| Formula | Symmetry | System | Theory | Remark | Result |
|---|---|---|---|---|---|
| SnBe2SiSbAs3 | P1 | - | LDA | doubtful: it includes the strain energy of another functional's geometry | formation energy per atom -0.10 eV/atom |
| LiLuF4 | I41/a | (101) surface, 9.2 Å film | r²SCAN | - | conduction band minimum below the vacuum level 1.27 eV |
| YGaN2 | P3m1 | (11-20) surface, 5.3 Å film | r²SCAN | - | ionization potential 3.84 eV |
| In2AsSb | C2/m | (010) surface, 10.1 Å film | LDA | - | E_vac − EF 4.65 eV |
| Ga6PdPtBa2(11-20) | R-3m | slab thickness = 6.5 Å | PBEsol | - | E_vac − EF 3.72 eV |
| VHf4N4(110) | I4/m | slab thickness = 14.6 Å | HSE06 | - | calculated Eg 0.00 eV |
| Ru2B3 | P6_3/mmc | bromine dopant on a boron site (6-fold site), sublattice concentration 1/24 | PBEsol | - | substitutional energy 6.92 eV |
| NiCo3(11-20) | R-3m | slab thickness = 4.9 Å | HSE06 | - | average DOS within approximately ±0.2 eV of the Fermi level 0.252 states/eV per atom; near-EF spin polarization 19.91 %; maximum site-projected spin moment 2.186 μ_B |
| Zn5PdSc2 | P2_1/m | zirconium dopant on a scandium site (10-fold site), sublattice concentration 1/8 | r²SCAN | - | substitutional energy 0.34 eV |
| AlIn4P2Sb3 | Imm2 | - | HSE06 | - | calculated Eg 0.63 eV |
| GaSF | P3m1 | 2D form, layer count 1 | r2SCAN+D3(BJ) | doubtful | conduction band minimum below the vacuum level 3.25 eV |
| TcNa2I6 | R-3 | 2D form, layer count 3 | r²SCAN | - | calculated Eg 0.00 eV |
| Mo8W2Nb(001) | C2/m | slab thickness = 11.9 Å | r²SCAN | - | E_vac − EF 3.96 eV |
| strontium disulfide | C2/c | nitrogen dopant on a sulfur site, sublattice concentration 1/16 | r2SCAN+rVV10 | - | total spin moment per cell 1 μ_B; maximum site-projected spin moment 0.473 μ_B |
| ZnSi2O5(001) | Cmcm | slab thickness = 14.6 Å | r²SCAN | - | ⟨dNN⟩ 1.697 Å; slab thickness between the outermost nuclei 13.91 Å; shortest interatomic contact 1.566 Å |
| RbKSc2As2O | I4mm | (100) surface, 10.8 Å film | r²SCAN | - | ⟨dNN⟩ 2.628 Å; slab thickness between the outermost nuclei 9.135 Å; shortest interatomic contact 2.128 Å |
| CaMgLa2 | P4/mmm | (110) surface, 8.5 Å film | r²SCAN | - | average DOS within approximately ±0.2 eV of the Fermi level 0.899 states/eV per atom |
| AgFeKF6 | C2 | neutral vacancy on the fluorine sublattice (site 2 of 3), 27-site supercell, all Δμ = 0 relative to the elemental phases | HSE06 | - | defect formation energy 1.85 eV |
| ZnHgSeTe(100) | Pmn2_1 | slab thickness = 8.5 Å | r²SCAN | - | ⟨dNN⟩ 2.534 Å; slab thickness between the outermost nuclei 7.308 Å; shortest interatomic contact 2.394 Å |
| Ba2SrRuO6 | I4/m | N substituting for O (6-fold site), 1 in 24 | PBEsol | not the ground state | average DOS within approximately ±0.4 eV of the Fermi level 0.367 states/eV per atom; near-EF spin polarization 60.11 %; total spin moment per cell 6.838 μ_B; maximum site-projected spin moment 1.065 μ_B |
| cobalt phosphosulfide | P2_1/c | - | r2SCAN+rVV10 | - | volume 13.3 Å3/atom |
| Lu4PdAuCu2 | Pm | - | PET-OMat-S (machine-learned potential) | - | GH 29.90 GPa; VRH-averaged elastic modulus E 80.42 GPa; ω_max(Γ) of the simulation cell 153.0 cm-1; ΔH_mix relative to Lu2AuCu (Pmc21) and Lu2PdCu (Pmc21) -0.066 meV per atom; Poisson's ratio (Voigt–Reuss–Hill average) 0.345; polycrystalline longitudinal sound velocity 3.360 km s⁻¹ |
| Ag4Sr2SbAs3 | C222 | tin dopant on an arsenic site (8-fold site), sublattice concentration 1/9 | BEEF-vdW | doubtful: it includes the strain energy of another functional's geometry | substitutional energy 0.04 eV |
| NiSbAs(100) | Pmn2_1 | slab thickness = 9.3 Å | WC | - | E_vac − EF 4.73 eV |
| InPt2Mg | - | (100) thin film, film thickness ca. 8 Å, Miller indices {110} in the underlying tetragonal lattice, Sn substitution at the outermost In positions | PBEsol | - | E_vac − EF 4.27 eV |
| AlZn2MgCa(100) | I-4m2 | slab thickness = 8.4 Å | HSE06 | - | calculated Eg 0.00 eV |
| GaInPSb(11-20) | P3m1 | slab thickness = 4.2 Å | PBEsol | - | ⟨dNN⟩ 2.431 Å; slab thickness between the outermost nuclei 3.216 Å; shortest interatomic contact 2.296 Å |
| RuTa5(110) | P4/mmm | slab thickness = 6.8 Å | PBEsol | - | average DOS within approximately ±0.2 eV of the Fermi level 1.267 states/eV per atom |
| MoZrO4(110) | I4_1/amd | slab thickness = 8.8 Å | HSE06 | - | surface energy per unit area 1.55 J/m^2 |
| GeCr2VSe6 | R3 | aluminum dopant on a germanium site, sublattice concentration 1/4 | r²SCAN | - | lattice constant a 6.449 Å; length of lattice vector c 17.21 Å; mean dopant–neighbour distance over the 6 closest atoms 2.558 Å; change in cell volume per atom -0.603 % |
| ZnSr2O2I2 | - | chlorine dopant on an oxygen site in a sheet, sublattice concentration 1/8 | HSE06 | doubtful: the k-mesh, or the interpolation on it, may be too coarse | E_vac − EF 2.65 eV |
| AlZn2PdPt2Ti3 | Amm2 | manganese dopant on a titanium site (site 1 of 2), dopant: Mn, 11.1% | HISS | doubtful: the cells may be in different spin or electronic states, so their differences needn't come from the stated change | average DOS within approximately ±0.4 eV of the Fermi level 0.315 states/eV per atom |